First-principles data

compound	case	functional	nearest-neighbour C_ads–Ir_surf distance [Å]	longest C-C bond length in the adsorbate [Å]
Cp adsorbed on Ir(211) precovered with 5.5 O per nm²	1.09 nm² cell	rev-vdW-DF2	2.14	1.48